Q: What does DFT (PBEsol) give for the (001) surface of Ni3In2Sb2 (nickel indium antimonide) (No. 12) (14.9 Å thin film)?
A: The mean density of states in a window of roughly ±0.2 eV centred on EF is 0.390 states/eV per atom.

Task: estimate the DFT (PBE) result for bcc Fe (Im-3m).
Answer: mean density of states in a window of roughly ±0.2 eV centred on EF 0.961 states/eV per atom, average Fermi velocity 3.975 10⁵ m/s, spin polarization near EF 47.77 % and maximum site-projected spin moment 2.194 Bohr magnetons
In experiments on Fe (Im-3m), the ordered moment is 2.175 μB (α, for Fe, 300 K, spin moment).

Task: estimate the WC result for Au.
Answer: mean density of states in a window of roughly ±0.2 eV centred on EF 0.285 states/eV per atom and average Fermi velocity 13.35 10⁵ m/s

Task: estimate the DFT (PBE) result for the (11-20) surface of ScAl2P3 (scandium aluminum phosphide) (No. 187) (7.3 Å thin film).
Answer: mean density of states in a window of roughly ±0.2 eV centred on EF 0.265 states/eV per atom

Q: What does rVV10 give for a nanosheet of WTe2 (tungsten telluride) (No. 31) (1-layer)?
A: The mean density of states in a window of roughly ±0.2 eV centred on EF is 0.177 states/eV per atom.

Q: What does DFT (PBE) give for the (0001) surface of δ-Al3Ni2 (P-3m1) (9.8 Å film)?
A: The mean density of states in a window of roughly ±0.2 eV centred on EF is 0.253 states/eV per atom.

Task: estimate the DFT (PBE) result for the (10-10) intermetallic RhCo surface (No. 166) (3.8 Å thin film).
Answer: mean density of states in a window of roughly ±0.2 eV centred on EF 1.579 states/eV per atom, spin polarization near EF -45.85 % and maximum site-projected spin moment 2.100 Bohr magnetons

Task: estimate the DFT (PBEsol) result for the (100) surface of Fe2AlB2 (Cmmm) (4.3 Å film).
Answer: mean density of states in a window of roughly ±0.2 eV centred on EF 0.884 states/eV per atom, spin polarization near EF -33.53 % and maximum site-projected spin moment 1.190 Bohr magnetons

Q: What does DFT-LDA give for the (110) C49 ZrSi2 surface (7.1 Å thin film)?
A: The mean density of states in a window of roughly ±0.2 eV centred on EF is 0.417 states/eV per atom.

Task: estimate the DFT (PBEsol) result for TiSnSe (titanium tin selenide) (No. 156).
Answer: mean density of states in a window of roughly ±0.2 eV centred on EF 0.595 states/eV per atom and average Fermi velocity 4.104 10⁵ m/s

Q: What does r2SCAN meta-GGA give for PtGa4 (Ccce) (remark: doubtful)?
A: The mean density of states in a window of roughly ±0.2 eV centred on EF is 0.327 states/eV per atom.

Q: What does DFT (PBE) give for the (11-20) PbSiGe2 surface (No. 160) (8.5 Å thin film) (remark: doubtful)?
A: The mean density of states in a window of roughly ±0.2 eV centred on EF is 0.244 states/eV per atom.

Task: estimate the DFT (PBEsol) result for L10 NiCu (No. 123) (remark: doubtful).
Answer: mean density of states in a window of roughly ±0.2 eV centred on EF 1.146 states/eV per atom

Q: What does DFT (PBE) give for the (110) B2 WMo surface (13.3 Å thin film)?
A: The mean density of states in a window of roughly ±0.2 eV centred on EF is 0.674 states/eV per atom.

Task: estimate the DFT (PBE) result for intermetallic W3Mn (No. 166).
Answer: mean density of states in a window of roughly ±0.2 eV centred on EF 0.768 states/eV per atom, average Fermi velocity 4.643 10⁵ m/s, spin polarization near EF 39.89 % and maximum site-projected spin moment 1.868 Bohr magnetons

Task: estimate the SCC-DFTB (tight binding) result for hcp Ag.
Answer: mean density of states in a window of roughly ±0.2 eV centred on EF 0.354 states/eV per atom and average Fermi velocity 11.11 10⁵ m/s

Q: What does PBE+D3(BJ) give for the (100) intermetallic Li2Sn5 surface (No. 127) (5.1 Å thin film)?
A: The mean density of states in a window of roughly ±0.2 eV centred on EF is 0.428 states/eV per atom.

Task: estimate the r2SCAN meta-GGA result for the (100) surface of Ta3WN4 (tantalum tungsten nitride) (No. 44) (4.4 Å thin film).
Answer: mean density of states in a window of roughly ±0.2 eV centred on EF 0.750 states/eV per atom

Q: What does DFT (PBE) give for a thin film exposing the (001) face of Ir (thickness of about 10 Å, with substitution of the outermost Ir by Co)?
A: The mean density of states in a window of roughly ±0.2 eV centred on EF is 1.256 states/eV per atom, the spin polarization near EF is -44.68 % and the maximum site-projected spin moment is 1.816 Bohr magnetons.

Task: estimate the DFT (PBE) result for HfWO4 (I-4m2).
Answer: mean density of states in a window of roughly ±0.2 eV centred on EF 0.504 states/eV per atom

Q: What does vdW-DF-C09 give for the (0001) hexagonal close-packed Ni surface (16.1 Å thin film)?
A: The mean density of states in a window of roughly ±0.2 eV centred on EF is 1.984 states/eV per atom, the spin polarization near EF is -82.80 % and the maximum site-projected spin moment is 0.656 Bohr magnetons.

Task: estimate the r2SCAN meta-GGA result for the (001) MoPt2-type VNi2 surface (15.0 Å thin film).
Answer: mean density of states in a window of roughly ±0.2 eV centred on EF 1.058 states/eV per atom

Task: estimate the DFT-LDA result for a thin film exposing the (111) face of Rh (with a thickness of about 11 Å).
Answer: mean density of states in a window of roughly ±0.2 eV centred on EF 1.529 states/eV per atom

Task: estimate the AM05 result for NiAs-type CrSb (No. 194).
Answer: mean density of states in a window of roughly ±0.2 eV centred on EF 0.579 states/eV per atom, average Fermi velocity 4.575 10⁵ m/s, spin polarization near EF 28.51 % and maximum site-projected spin moment 2.779 Bohr magnetons
In the lab, it shows an ordered moment of 2.7 μB (hexagonal, for Cr, neutron diffraction).